First-principles data

At the HSE06 on r²SCAN+rVV10 geometries level, a free-standing (100) film of 6 cation layers cut from polar orthorhombic (Pca21) ZrO2 (polar axis c, with 2 × (O added as a peroxide) on each face per 26 Å² cell) (remark: not checked against measurements; the k-mesh can miss a band edge) shows an ionisation potential averaged over the two faces of 8.84 eV, a mean electron affinity of the two faces of 4.30 eV and a calculated energy gap (counting any surface states) of 4.54 eV.